{"formula": "surface reaction RuOF4* + Zn* ⟶ RuOF3* + ZnF* on the Ru(0001) slab", "xc": "rev-vdW-DF2", "remark": "the saddle is only one stage's, and another may be higher; DFT didn't follow the whole path", "Ru-F distance in the transition state (breaking bond) [Å]": 2.10, "F-Zn distance in the transition state (forming bond) [Å]": 2.19, "magnitude of the transition state's imaginary frequency (rigid slab) [cm-1]": 21, "net Bader charge on the adsorbate in the transition state [e]": -1.40, "zero-point correction to the forward barrier [eV]": -0.02}
{"formula": "formation of RuF4* and SiH3F* from RuF5* and SiH3* on the Ru/Si-terminated (110) facet of CsCl-structured RuSi", "xc": "rev-vdW-DF2", "remark": "the saddle has no imaginary mode on a rigid slab; further bonds break past the saddle", "Ru-F distance in the transition state (breaking bond) [Å]": 1.98, "F-Si distance in the transition state (forming bond) [Å]": 2.82, "net Bader charge on the adsorbate in the transition state [e]": -1.72, "zero-point correction to the forward barrier [eV]": 0.02}